YMoN$_{2}$ (Pnma); DFT-r2SCAN; energy of formation -1.31 eV/atom
TbScO3 (Pnma); DFT-r2SCAN; energy of formation -3.87 eV/atom
Li2PtCl6 (Pnnm, orthorhombic); DFT-r2SCAN; energy of formation -1.29 eV/atom
ScMg$_{3}$ (P4/mmm); DFT-r2SCAN; energy of formation -0.03 eV/atom
IrTeCl$_{2}$ (C2/m); DFT-r2SCAN; energy of formation -0.60 eV/atom
Ba4AgO (Cmcm); DFT-r2SCAN; energy of formation -0.99 eV/atom
Y$_{3}$Ag (Immm); DFT-r2SCAN; energy of formation -0.10 eV/atom
La$_{6}$BiSe$_{5}$ (C2/m); r²SCAN+rVV10; energy of formation -2.09 eV/atom
PtAgSn2 (P-3m1); DFT-r2SCAN; energy of formation -0.28 eV/atom
Ca3EuN2I2 (P3m1, trigonal); DFT-r2SCAN; energy of formation -1.38 eV/atom
C6H8N2 (P21/c); r²SCAN+rVV10; energy of formation -0.06 eV/atom
RaAgAmSe3 (Cmcm); r²SCAN+rVV10; energy of formation -1.62 eV/atom
SbSe$_{2}$ (C2/m); r²SCAN+rVV10; energy of formation -0.23 eV/atom
B20 OsSi; DFT-r2SCAN; energy of formation -0.38 eV/atom; vs measured: formation enthalpy -65.2 kJ/mol (298 K)
BaCaSnBr$_{6}$ (P4$_{2}$nm); r²SCAN+rVV10; energy of formation -1.81 eV/atom
RbNa2B6O10Cl (P212121); DFT-r2SCAN; energy of formation -2.53 eV/atom
CsRb$_{2}$Ca$_{2}$Br$_{7}$ (I4/mmm); r²SCAN+rVV10; energy of formation -2.18 eV/atom
BaZnGaF$_{7}$ (P2$_{1}$/c); DFT-r2SCAN; energy of formation -3.25 eV/atom
Ca$_{3}$AlSb$_{3}$ (Pnma); r²SCAN+rVV10; energy of formation -1.02 eV/atom
SrMgIn$_{2}$Ga$_{2}$ (P-3m1); DFT-r2SCAN; energy of formation -0.32 eV/atom
Y$_{3}$Pd$_{4}$P$_{4}$ (Immm); DFT-r2SCAN; energy of formation -1.20 eV/atom
C10H4I2 (P21/c); r²SCAN+rVV10; energy of formation 0.41 eV/atom
ordered Zr$_{0.5}$Ti$_{0.5}$Se$_{2}$ (C2/m); r²SCAN+rVV10; energy of formation -1.42 eV/atom
GdTa3O9 (P-1); DFT-r2SCAN; energy of formation -3.27 eV/atom